{"compound": "two-layer WSSe stack with atomic planes Se, W, S, S, W, Se from bottom to top, in AbA AbA stacking", "system": "layers pressed together at 2 GPa, registry given from bottom to top, anions as capital letters", "method": "r2SCAN+rVV10", "remark": "not checked against measurements", "H − H(AbA BcB) [meV per unit cell]": 137.87, "spacing of the atomic planes bounding the van der Waals gap [Å]": 3.458}